PBEsol gives the (110) face of Sc$_4$PtIn$_3$ (P4/mmm, no. 123) (4.6 Å film) a work function Φ of 3.7 eV.